Simulation summary

Compound & Symmetry & System & Method & Remark & Result & lab value \\
\hline
ScRh6As4 & P-6m2 & neutral As vacancy (6-fold site), 33-atom cell & SCAN & doubtful: the average over energy may be far from the value at the Fermi level itself, and can even change the other way & mean density of states in a window of roughly ±0.4 eV centred on E$_F$ 0.473 states/eV per atom & - \\
NiSi2 & Fm-3m & - & HSE06 hybrid DFT & - & mean density of states in a window of roughly ±0.4 eV centred on E$_F$ 0.246 states/eV per atom & - \\
Nb2CuZn3 & P63/mmc & neutral Nb vacancy, 36-atom cell & r2SCAN meta-GGA & - & mean density of states in a window of roughly ±0.4 eV centred on E$_F$ 0.657 states/eV per atom & - \\
O2 Sn3 Sr9 & #164 & bismuth at the tin position ($\mathrm{Bi_{Sn}}$) (site 2 of 2), 1 out of 6 & vdW-DF2 & doubtful: it includes the strain energy of another functional's geometry & substitutional energy -0.12 eV & - \\
Mg3La3Pt2Pd & P-62m & - & GGA-PBEsol & - & C$_{33}$ 109.5 GPa; C$_{44}$ 35.99 GPa; Poisson's ratio (Hill) 0.337; polycrystalline P-wave velocity 3.752 km s⁻¹; isotropic aggregate V$_S$ 1.861 km s⁻¹; elastic-constant Debye temperature T$_D$ 219.1 K & - \\
Au1 Ca1 Cu1 Ge2 & #119 & (100) slab, d$_{slab}$ = 10.6 Å & HSE06 hybrid DFT & - & computed electronic band gap 0.00 eV & - \\
Cd1 Cr1 F6 & #148 & neutral hydrogen interstitial ($\mathrm{H_{i}}$), 32-site supercell, all Δμ = 0 relative to the elemental phases & GGA-PBEsol & - & formation energy E$_f$ -1.24 eV & - \\
Ag1 Pd1 Sc1 & #63 & - & r2SCAN+SOC & - & mean density of states in a window of roughly ±0.4 eV centred on E$_F$ 0.456 states/eV per atom & - \\
Ba3 O4 Pt1 & #139 & neutral vacant barium site ($\mathrm{Va_{Ba}}$) (4-fold site), 32-site supercell, all Δμ = 0 relative to the elemental phases & GGA-PBEsol & doubtful: two programs disagree under PBEsol & formation energy E$_f$ 3.69 eV & - \\
Ag2 Ba1 Sb2 & #67 & calcium at the barium position ($\mathrm{Ca_{Ba}}$), 1 out of 6 & WC & doubtful: it includes the strain energy of another functional's geometry & substitutional energy 1.00 eV & - \\
Ir1 O6 Ru2 & #164 & - & r2SCAN meta-GGA & - & ΔE$_f$ -0.84 eV/atom & - \\
B2 N1 P1 & #31 & (100) slab, d$_{slab}$ = 10.0 Å & r2SCAN meta-GGA & - & computed smallest direct gap 2.084 eV & - \\
CaRh2GaSi & I4mm & Zn substituting for Si, 1 in 5 & GGA-PBEsol & - & substitutional energy 1.82 eV & - \\
Al7 Ca3 Cu2 & #12 & iron at the copper position ($\mathrm{Fe_{Cu}}$), 1 out of 6 & r2SCAN meta-GGA & doubtful & substitutional energy 0.76 eV & - \\
As4 La8 P1 Sb3 & #139 & - & GGA-PBEsol & - & atomic volume 30.2 Å3/atom & - \\
TaNi6In & P4/mmm & neutral In-on-Ta antisite, 32-atom cell, from the pure elements & r2SCAN meta-GGA & - & formation energy E$_f$ 1.57 eV & - \\
P1 S1 Zr1 & #129 & (100) slab, d$_{slab}$ = 8.9 Å & mBEEF & doubtful: it includes the strain energy of another functional's geometry & surface energy γ 1.02 J m-2 & - \\
Ca2 Ga1 Pd3 & #166 & - & HSE06 hybrid DFT & - & mean density of states in a window of roughly ±0.4 eV centred on E$_F$ 0.324 states/eV per atom & - \\
ZrGa2Al3 & - & (001) film, about 12 Å thick (on the ordered crystal's own axes) & HISS & - & computed electronic band gap 0.00 eV & - \\
Ba1 Ir8 P4 & #87 & - & GGA-PBEsol & without LO-TO splitting & highest optical phonon frequency at Γ 520 1/cm & - \\
Al2 Ba1 Pt2 & #129 & neutral aluminum antisite on the platinum site ($\mathrm{Al_{Pt}}$) (5-fold site), cell size N$_{atoms}$ = 30 & r2SCAN meta-GGA & - & mean radial displacement of the defect's first coordination shell (positive outward) 0.168 Å; maximum host-atom displacement Δr$_{max}$ 0.233 Å & - \\
Be1 S2 Zn1 & #31 & (100) slab, d$_{slab}$ = 10.8 Å & HSE12s & - & VBM depth below vacuum 7.03 eV & - \\
Ce2 Ga10 Ni1 & #139 & neutral vacant gallium site ($\mathrm{Va_{Ga}}$) (site 2 of 4), cell size N$_{atoms}$ = 26 & GGA-PBEsol & - & maximum local spin moment 0.666 μ_B & - \\
Fe & R-3m & (0001) surface, 19.3 Å film & HSE06 hybrid DFT & doubtful: it includes the strain energy of another functional's geometry & surface energy γ 2.82 J m-2 & Fe (bcc, Im-3m): mean surface energy = 2.1 J/m² \\